Relaxed structures from a DFT study of interstitial O near the interface of SiO2 on the polar faces of 4H-SiC (model 3)

They can include metastable forms and reference structures, such as a clean host or a free molecule. Learned potentials proposed many of the starting structures, and made any amorphous part.

A periodic cell (C182H16O125Si238, charge -2), relaxed in HSE06:
561
Lattice="10.6704 11.089 0 -11.524 11.089 0 -0.2774 0.1456 26.3739" pbc="T T T"
C 4.113 4.491 0.619
C 3.273 7.478 0.591
C 3.695 15.592 0.601
C 2.84 18.586 0.595
C -0.972 3.014 0.744
C 5.506 9.64 0.691
C -5.596 9.659 0.688
C -3.493 11.885 0.675
C 7.599 11.878 0.689
C -6.501 12.619 0.717
C 4.6 12.618 0.704
C 1.526 13.275 0.75
C -1.398 14.107 0.739
C -4.396 14.857 0.695
C 6.712 14.861 0.679
C 0.032 0.058 0.764
C 1.951 2.185 0.763
C 1.149 5.221 0.756
C -1.805 5.97 0.805
C -4.788 6.719 0.765
C 6.307 6.708 0.777
C 0.33 8.174 0.797
C -2.591 8.981 0.823
C 8.509 8.98 0.819
C -8.694 10.418 0.842
C 2.408 10.413 0.833
C -0.394 11.146 0.751
C 0.725 16.314 0.752
C -2.231 17.061 0.798
C -0.097 19.266 0.803
Si 3.285 13.846 1.233
Si -2.251 4.245 1.332
Si 2.861 5.739 1.273
Si 5.006 7.939 1.311
Si -6.091 7.95 1.302
Si -6.919 10.891 1.296
Si 4.186 10.885 1.282
Si -1.756 12.358 1.282
Si 9.337 12.354 1.286
Si -4.792 13.12 1.32
Si 6.309 13.121 1.311
Si -7.817 13.841 1.254
Si 0.297 14.591 1.345
Si -2.681 15.337 1.33
Si -5.685 16.071 1.317
Si 5.422 16.076 1.301
Si 2.438 16.836 1.265
Si 0.721 3.498 1.351
Si -0.109 6.457 1.376
Si -3.072 7.207 1.357
Si 2.028 8.658 1.371
Si -0.873 9.448 1.411
Si -3.926 10.189 1.37
Si 7.172 10.183 1.374
Si -0.535 17.549 1.375
Si -3.5 18.297 1.355
Si 1.596 19.754 1.384
Si -1.301 20.538 1.416
Si -9.907 11.636 1.633
Si 1.196 11.635 1.623
C 0.742 3.499 3.24
C -2.246 4.238 3.223
C 2.88 5.73 3.183
C -3.086 7.218 3.238
C -6.092 7.945 3.2
C 5.004 7.94 3.205
C -3.935 10.165 3.242
C 7.163 10.161 3.245
C -6.935 10.89 3.207
C 4.165 10.888 3.197
C -1.798 12.367 3.203
C 9.298 12.366 3.208
C -4.8 13.111 3.207
C 6.296 13.114 3.201
C -7.807 13.85 3.177
C 3.292 13.853 3.162
C 0.317 14.59 3.234
C -2.673 15.328 3.222
C -5.671 16.069 3.204
C 5.429 16.072 3.193
C 2.455 16.822 3.178
C -3.511 18.306 3.238
C -0.101 6.461 3.257
C 2.037 8.667 3.259
C -0.923 9.428 3.286
C -0.528 17.55 3.257
C 1.609 19.757 3.268
C -1.35 20.516 3.292
C -9.914 11.633 3.422
C 1.184 11.634 3.412
Si 2.454 4.002 3.835
Si -3.526 5.476 3.84
Si 4.578 6.216 3.837
Si 5.871 11.388 3.846
Si -3.088 13.6 3.841
Si 8.008 13.598 3.841
Si -6.093 14.345 3.827
Si 5.006 14.347 3.817
Si 2.03 15.093 3.828
Si -3.953 16.565 3.842
Si 4.154 17.307 3.831
Si 0.305 1.794 3.914
Si -0.537 4.737 3.866
Si 1.607 6.945 3.873
Si -1.375 7.698 3.882
Si -4.379 8.434 3.85
Si 6.718 8.432 3.853
Si -7.359 9.17 3.867
Si 3.739 9.17 3.862
Si 0.766 9.887 3.945
Si -2.221 10.654 3.874
Si 8.875 10.653 3.878
Si -5.228 11.388 3.852
Si -8.185 12.138 3.895
Si 2.916 12.139 3.883
Si -0.118 12.884 3.908
Si -0.962 15.827 3.865
Si 1.181 18.034 3.874
Si -1.802 18.787 3.885
Si 0.336 20.976 3.953
C 2.459 4 5.734
C -3.524 5.475 5.732
C 4.583 6.216 5.73
C -4.38 8.428 5.741
C 6.718 8.427 5.742
C -5.227 11.383 5.742
C 5.871 11.382 5.737
C -3.09 13.601 5.736
C 8.007 13.6 5.735
C -6.085 14.344 5.722
C 5.012 14.345 5.715
C 2.033 15.09 5.73
C -3.95 16.564 5.735
C 4.157 17.306 5.726
C 0.317 1.787 5.789
C -0.528 4.739 5.755
C 1.609 6.951 5.762
C -1.381 7.696 5.768
C -7.361 9.173 5.759
C 3.736 9.173 5.753
C 0.759 9.901 5.815
C -2.232 10.648 5.763
C 8.866 10.646 5.766
C -8.198 12.134 5.777
C 2.9 12.135 5.767
C -0.109 12.877 5.784
C -0.954 15.829 5.756
C 1.182 18.04 5.765
C -1.807 18.784 5.772
C 0.331 20.989 5.822
Si 6.293 13.11 6.348
Si 5.436 16.071 6.348
Si 0.755 3.513 6.388
Si -2.237 4.242 6.357
Si 2.885 5.72 6.377
Si -0.098 6.464 6.388
Si -3.093 7.199 6.366
Si -6.086 7.935 6.372
Si 5.011 7.935 6.372
Si 2.039 8.669 6.409
Si -0.956 9.415 6.411
Si -3.944 10.148 6.371
Si 7.154 10.147 6.372
Si -6.929 10.893 6.387
Si 4.17 10.894 6.381
Si -9.917 11.641 6.41
Si 1.183 11.642 6.403
Si -1.813 12.373 6.384
Si 9.283 12.372 6.386
Si -4.803 13.11 6.351
Si -7.786 13.862 6.373
Si 3.313 13.862 6.367
Si 0.329 14.603 6.386
Si -2.663 15.333 6.359
Si -5.661 16.072 6.351
Si 2.459 16.809 6.376
Si -0.525 17.554 6.393
Si -3.519 18.289 6.37
Si 1.611 19.757 6.415
Si -1.383 20.503 6.417
C -2.229 4.245 8.232
C -3.086 7.201 8.245
C -4.805 13.105 8.229
C 6.291 13.104 8.224
C -7.792 13.859 8.249
C 3.305 13.859 8.244
C -2.653 15.336 8.236
C -5.663 16.072 8.233
C 5.433 16.071 8.23
C -3.511 18.29 8.247
C 0.76 3.512 8.271
C 2.881 5.722 8.261
C -0.092 6.473 8.272
C -6.09 7.93 8.257
C 5.008 7.931 8.254
C 2.033 8.672 8.292
C -0.955 9.418 8.296
C -3.943 10.138 8.254
C 7.156 10.137 8.252
C -6.936 10.888 8.264
C 4.161 10.889 8.257
C -9.921 11.641 8.299
C 1.176 11.642 8.291
C -1.809 12.368 8.255
C 9.288 12.366 8.255
C 0.334 14.602 8.271
C 2.454 16.811 8.263
C -0.518 17.564 8.28
C 1.606 19.761 8.3
C -1.38 20.507 8.301
Si -4.369 14.84 8.833
Si 6.727 14.836 8.834
Si 2.038 2.281 8.921
Si -0.953 3.001 8.873
Si 4.15 4.487 8.887
Si 1.179 5.237 8.911
Si -1.8 5.975 8.876
Si -4.791 6.708 8.865
Si 6.308 6.712 8.867
Si 3.305 7.436 8.921
Si 0.327 8.193 8.942
Si -2.655 8.912 8.917
Si -5.654 9.653 8.884
Si 5.443 9.655 8.882
Si -8.642 10.399 8.921
Si 2.457 10.4 8.913
Si -0.536 11.145 8.928
Si 10.559 11.144 8.936
Si -3.517 11.868 8.859
Si 7.579 11.868 8.861
Si -6.523 12.623 8.872
Si 4.576 12.622 8.871
Si 1.614 13.37 8.918
Si -1.378 14.091 8.874
Si 3.724 15.574 8.887
Si 0.752 16.327 8.915
Si -2.227 17.068 8.885
Si 2.878 18.524 8.925
Si -3.081 20.001 8.923
Si -0.1 19.285 8.954
C -0.95 2.991 10.742
C -3.939 3.745 10.69
C -4.782 6.71 10.736
C -3.524 11.855 10.726
C 7.575 11.853 10.722
C 4.564 12.619 10.746
C -1.377 14.079 10.748
C -4.363 14.84 10.691
C -5.207 17.802 10.737
C -0.117 0.063 10.838
C 4.142 4.487 10.774
C 1.174 5.24 10.803
C -1.782 5.98 10.753
C 3.295 7.43 10.821
C -2.645 8.901 10.823
C -5.657 9.644 10.764
C 5.441 9.646 10.755
C -8.644 10.403 10.81
C 2.451 10.403 10.798
C -0.544 11.152 10.832
C -6.533 12.62 10.751
C -9.481 13.376 10.823
C 1.617 13.376 10.82
C 3.714 15.573 10.773
C 0.747 16.331 10.81
C -2.208 17.072 10.766
C 2.869 18.518 10.83
C -3.067 19.988 10.824
C 0.33 8.207 10.852
C -0.094 19.301 10.87
Si -2.221 4.241 11.303
Si -5.225 4.977 11.299
Si -4.805 13.108 11.275
Si 6.292 13.097 11.289
Si -2.644 15.336 11.307
Si -5.652 16.074 11.296
Si 0.733 3.516 11.407
Si -3.077 7.153 11.428
Si -6.076 7.911 11.388
Si 5.022 7.919 11.385
Si -3.945 10.134 11.379
Si 7.156 10.133 11.385
Si -6.929 10.886 11.39
Si 4.171 10.886 11.39
Si -9.923 11.646 11.438
Si 1.179 11.646 11.432
Si -1.86 12.38 11.421
Si 9.234 12.382 11.428
Si 0.311 14.604 11.408
Si -3.506 18.251 11.444
Si 2.868 5.703 11.472
Si -0.092 6.475 11.456
Si -9.051 8.695 11.499
Si 2.044 8.695 11.482
Si -0.951 9.435 11.508
Si -7.766 13.867 11.467
Si 3.336 13.862 11.47
Si 2.445 16.786 11.478
Si -0.515 17.57 11.469
Si -1.385 20.531 11.533
C -2.192 4.255 13.116
C -4.811 13.086 13.081
C 6.285 13.065 13.089
C -2.616 15.348 13.126
C -5.669 16.078 13.103
C 5.427 16.07 13.105
C 5.025 7.881 13.246
C -3.959 10.109 13.248
C 7.148 10.099 13.226
C 0.706 3.524 13.28
C -3.072 7.105 13.342
C -6.069 7.875 13.257
C -6.908 10.88 13.27
C 4.185 10.875 13.254
C -9.919 11.681 13.314
C 1.177 11.68 13.307
C -1.918 12.393 13.342
C 9.182 12.403 13.33
C 0.28 14.611 13.282
C 2.861 5.679 13.422
C -0.068 6.488 13.366
C -9.016 8.724 13.431
C 2.068 8.72 13.402
C -7.73 13.873 13.438
C 3.369 13.868 13.437
C 2.439 16.763 13.431
C -0.49 17.584 13.384
C -3.505 18.201 13.369
C -0.947 9.463 13.462
C -1.382 20.565 13.487
Si 0.228 1.8 13.829
Si -4.355 8.347 13.826
Si -5.202 11.421 13.761
Si 5.907 11.386 13.813
Si -0.188 12.886 13.828
Si -3.245 13.749 13.846
Si -0.593 4.762 13.88
Si -3.564 5.257 13.87
Si 4.633 6.146 13.85
Si 6.732 8.376 13.852
Si 3.842 9.158 13.944
Si -8.168 12.114 13.91
Si 2.944 12.105 13.907
Si 7.846 13.737 13.85
Si -5.878 14.396 13.872
Si 5.234 14.376 13.882
Si -1.009 15.857 13.886
Si -3.992 16.362 13.866
Si 4.213 17.215 13.865
Si 2.384 3.918 14.03
Si 1.643 7 14.021
Si -1.387 7.683 13.996
Si -7.239 9.155 13.963
Si -2.322 10.662 13.984
Si 8.737 10.696 14.048
Si 1.965 14.996 14.031
Si 1.227 18.085 14.039
Si -1.817 18.788 14.019
Si -10.302 9.999 14.069
Si 0.807 9.995 14.053
C -3.931 3.742 15.078
C -4.365 14.822 15.084
O 0.101 1.873 15.436
O 4.857 5.899 15.448
O -4.373 8.246 15.447
O 6.015 11.481 15.377
O -5.076 11.638 15.375
O -0.347 12.963 15.436
O -0.892 4.846 15.507
O -6.227 5.921 15.468
H -1.408 7.657 15.476
O 6.66 8.285 15.463
O -8.097 11.934 15.529
O 2.974 11.936 15.524
O -1.304 15.93 15.518
H -1.828 18.741 15.499
O -6.851 9.12 15.589
O 4.142 9.09 15.562
O -2.643 10.677 15.617
O 8.412 10.814 15.619
O 2.048 3.64 15.655
O 1.744 7.197 15.654
O 1.007 10.244 15.694
O -10.07 10.252 15.707
O 1.617 14.718 15.658
O 1.368 18.272 15.674
H 6.731 14.73 16.157
H -4.367 14.821 16.168
Si -3.992 11.086 16.438
Si 1.006 2.657 16.507
Si -5.529 8.707 16.481
Si 5.501 8.82 16.482
Si 0.586 13.728 16.505
Si 1.973 11.248 16.584
Si -9.127 11.271 16.588
Si 7.135 11.257 16.725
Si 4.707 6.065 17.042
Si -0.594 4.892 17.098
Si -0.982 15.976 17.102
Si 4.346 17.07 17.081
Si 1.86 6.758 17.21
O 6.713 12.817 17.234
Si 1.485 17.826 17.229
O -4.791 9.927 17.258
O 6.105 10.015 17.295
O 1.26 12.523 17.317
O -9.805 12.558 17.321
O 3.169 5.866 17.446
O 0.004 3.443 17.492
O 0.587 5.876 17.487
O -5.835 7.488 17.489
O 5.178 7.545 17.456
O -3.629 12.273 17.452
O -0.422 14.511 17.498
O 0.211 16.938 17.499
O 2.798 16.948 17.484
O 2.699 10.525 17.81
O -8.365 10.552 17.805
O 5.149 15.886 17.781
O -6.02 15.966 17.783
O -1.767 5.521 18.021
O -2.159 16.584 18.036
O 8.105 11.246 18.089
O 1.831 7.847 18.404
O 1.438 18.927 18.415
Si 7.317 12.584 18.778
Si -3.927 12.754 18.941
O -4.484 14.267 18.979
O 6.719 14.237 19.236
Si 5.414 15.109 19.207
Si -5.785 15.211 19.184
O -0.566 7.642 19.445
Si -8.483 10.54 19.417
Si 2.598 10.546 19.426
Si -1.879 17.379 19.448
O -0.971 18.731 19.421
Si -1.468 6.272 19.453
O -7.04 14.288 19.631
O 4.063 14.273 19.614
Si 0.934 8.219 19.713
O -5.001 11.783 19.681
O 6.145 11.788 19.708
Si 0.52 19.308 19.708
O -9.89 9.823 19.837
O 1.173 9.828 19.837
O -2.529 12.668 19.756
O 8.636 12.882 19.806
O -7.222 9.632 19.905
O 3.828 9.617 19.927
O -2.909 6.702 20.022
O -3.328 17.804 19.987
O -8.422 12.035 20.057
O 2.649 12.038 20.061
O -5.154 5.262 20.282
O -5.498 16.322 20.316
O -0.689 5.171 20.365
O -1.125 16.291 20.403
O 5.888 7.889 20.507
O -5.18 7.893 20.561
Si 3.473 13.277 20.738
Si -4.324 6.53 20.774
Si -7.664 13.29 20.753
Si -4.733 17.677 20.758
Si -6.294 8.953 21.043
Si 4.81 8.982 21.037
O 1.407 7.619 21.158
O 0.959 18.711 21.163
Si -5.241 11.715 21.292
Si 5.902 11.732 21.269
Si -2.446 12.734 21.36
Si 8.607 12.872 21.372
O 4.613 12.636 21.686
O -6.481 12.668 21.673
O -8.596 14.15 21.748
O 2.521 14.152 21.731
Si -0.743 4.526 21.843
O -5.511 10.193 21.758
O 5.596 10.194 21.763
O -1.997 14.2 21.799
Si -1.142 15.559 21.837
O -1.696 3.25 21.966
O -1.423 11.655 21.981
O 9.701 11.852 22.036
O -3.909 12.347 21.962
O 7.2 12.35 22.026
O 2.851 5.706 22.097
O -7.277 8.175 22.054
O 3.855 8.151 22.052
O 2.412 16.813 22.109
Si 2.521 7.286 22.281
O -4.386 17.49 22.336
Si 2.065 18.384 22.295
O 0.715 4.193 22.436
O -3.982 6.317 22.358
O 0.311 15.273 22.447
Si 2.309 4.273 22.613
Si 1.919 15.352 22.602
O -1.398 5.66 22.786
O -1.917 16.518 22.857
O -2.296 9.554 23.283
O 8.734 9.709 23.283
Si -2.832 5.957 23.417
Si -1.595 11.005 23.439
Si 9.485 11.142 23.442
Si -3.28 17.105 23.429
O 2.06 7.58 23.853
O 1.599 18.71 23.856
O -0.131 11.046 24.12
O -11.24 11.059 24.132
O 2.705 4.19 24.203
O 2.326 15.283 24.193
O -2.79 18.406 24.234
O -2.551 7.221 24.372
Si -3.05 8.72 24.444
O -2.53 11.84 24.447
Si -3.428 19.852 24.42
O -3.233 4.804 24.458
O -4.658 8.71 24.518
O 8.61 11.968 24.523
O 6.496 8.587 24.571
O 4.899 15.322 24.611
O -3.874 16.131 24.551
O -7.153 9.149 24.71
O 3.995 9.078 24.705
O 5.991 11.06 24.69
O -5.2 11.188 24.706
O 6.603 13.479 24.706
O -4.256 13.582 24.676
O -6.273 15.125 24.65
O 4.106 6.372 24.784
O 3.646 17.529 24.778
Si 3.195 7.703 25.049
Si 3.911 4.792 25.119
Si -7.936 7.76 25.054
Si 3.507 15.942 25.102
Si 5.414 9.642 25.21
Si -5.734 9.731 25.204
Si -3.933 12.105 25.194
Si 7.157 12.075 25.207
Si -4.772 14.986 25.218
Si 6.353 14.966 25.191
Si -10.716 11.493 25.577
Si 0.391 11.491 25.57
O 1.361 1.971 25.741
O 0.929 13.062 25.726
O -2.545 9.396 25.814
O 8.575 9.41 25.816
O -9.367 10.561 25.812
O 1.739 10.561 25.8
H -1.215 3.182 26.02
H 0.817 5.356 26.032
H -5.045 6.87 26.044
H -6.776 12.749 25.994
H 4.336 12.745 25.98
H -1.642 14.277 26.015
H 0.391 16.451 26.028
H -2.056 6.131 26.09
H 6.051 6.852 26.057
H 0.049 8.328 26.075
H -2.479 17.228 26.082
H -0.376 19.425 26.081
